[SCAN] Nb₅Zn (Cmmm, no. 65): density of states within about 0.4 eV of the Fermi level = 0.952 states/eV per atom